{"formula": "Mo2Te2SeS", "case": "ultrathin sheet", "xc": "HSE06", "remark": "doubtful", "electron affinity [eV]": 3.72}
{"formula": "Ta5As2P3", "sg": "#187", "case": "neutral phosphorus antisite on the arsenic site, 30-atom host supercell, chemical potentials taken from the elemental phases", "xc": "PBEsol", "defect formation enthalpy ΔH_f [eV]": -0.75}
{"formula": "Sn2Si5C4Ge3", "sg": "#1", "xc": "r²SCAN", "DOS within ~0.4 eV of E_F [states/eV per atom]": 0.106}
{"formula": "MgAl2Se4", "sg": "#166", "case": "ultrathin sheet, 1 monolayer", "xc": "HLE17", "electron affinity [eV]": 4.40}
{"formula": "LaPt4Ag", "sg": "#216", "case": "zinc on the silver site, 1-in-8 replacement", "xc": "HSE06", "DOS within ~0.4 eV of E_F [states/eV per atom]": 0.396}
{"formula": "SrPdP", "sg": "#187", "xc": "OFR2", "DOS within ~0.2 eV of E_F [states/eV per atom]": 0.465, "mean Fermi speed [10⁵ m/s]": 5.799}
{"formula": "elemental selenium (Se)", "sg": "#221", "case": "substitutional iodine dopant, 1-in-32 replacement", "xc": "PBEsol", "remark": "doubtful", "substitution energy E_sub [eV]": 0.26}
{"formula": "(11-20)-oriented Ti4InSbN2 surface", "sg": "#187", "case": "film thickness 6.3 Å", "xc": "r²SCAN", "work function Φ [eV]": 3.71}
{"formula": "Hf6CuZn5", "sg": "#71", "xc": "HSE06", "DOS within ~0.4 eV of E_F [states/eV per atom]": 0.446}
{"formula": "(11-20)-oriented CoCu6Al surface", "sg": "#166", "case": "film thickness 4.0 Å", "xc": "r²SCAN", "DOS within ~0.2 eV of E_F [states/eV per atom]": 0.413, "spin polarisation of the electronic states near the Fermi level [%]": -13.59, "largest on-site spin moment [μ_B]": 1.892}
{"formula": "Ca3Ni3Ga8", "sg": "#2", "case": "zinc on the gallium site (7-fold site), 1-in-16 replacement", "xc": "r²SCAN", "substitution energy E_sub [eV]": 0.36}
{"formula": "CaCuAl", "case": "film with its surfaces parallel to the (100) planes, slab thickness of about 14 Å, indexed in the ordered cell, Cu atoms nearest the surface replaced with Pt", "xc": "LDA", "remark": "doubtful", "DOS within ~0.2 eV of E_F [states/eV per atom]": 0.555}
{"formula": "Fe2Pd4SeS3", "sg": "#8", "xc": "PET-OMat-S (machine-learned potential)", "ΔE_f [eV/atom]": -0.30}
{"formula": "YAuSi", "sg": "#194", "xc": "TM", "DOS within ~0.4 eV of E_F [states/eV per atom]": 0.455}
{"formula": "YRh2Ga2", "sg": "#67", "case": "indium on the gallium site (4-fold site), 1-in-12 replacement", "xc": "PBEsol", "substitution energy E_sub [eV]": 0.70}
{"formula": "Ti3FeAl3Si2", "sg": "#157", "xc": "PBEsol", "DOS within ~0.4 eV of E_F [states/eV per atom]": 0.755}
{"formula": "Ga5P4Sb", "sg": "#8", "case": "neutral gallium vacancy (site 5 of 5), 30 atoms/cell", "xc": "r²SCAN", "average displacement of first-nearest-neighbor atoms away from the defect site [angstrom]": -0.086, "largest host-atom relaxation distance [angstrom]": 0.125}
{"formula": "FeCoPt2", "sg": "#8", "xc": "PBEsol", "average volume per atom [A^3/atom]": 13.2}
{"formula": "Ni2AuCu", "sg": "#99", "xc": "optB86b-vdW", "net spin moment [μB per atom]": 0.20}
{"formula": "PdIn", "sg": "#12", "case": "neutral indium vacancy (next to 5 In and 6 Pd), 30 atoms/cell", "xc": "r²SCAN", "average displacement of first-nearest-neighbor atoms away from the defect site [angstrom]": -0.025, "largest host-atom relaxation distance [angstrom]": 0.160}
{"formula": "Ba4TeI4", "sg": "C2/m", "case": "(010) surface, 7.3 Å film", "xc": "r²SCAN", "E_surf [J m⁻²]": 0.35}
{"formula": "ScZrZn2", "sg": "#123", "case": "neutral scandium vacancy, 32 atoms/cell", "xc": "r²SCAN", "DOS within ~0.4 eV of E_F [states/eV per atom]": 0.784}
{"formula": "HgTl", "case": "film with its surfaces parallel to the (110) planes, film thickness ~11 Å", "xc": "r²SCAN", "work function Φ [eV]": 3.74}
{"formula": "RhAg3Zn4", "sg": "P4/mmm", "xc": "HISS", "theoretical E_g [eV]": 0.00}